Calculated properties

Q: What does DD-r2SCANH+SOC give for a Co atom occupying an Al lattice site (6-fold site) in Bi$_2$Al$_4$O$_9$ in Pbam, No. 55 (1 out of 8)?
A: The computed max. energy gap near E$_F$ is 4.899 eV and the computed occupied-unoccupied gap is 4.899 eV.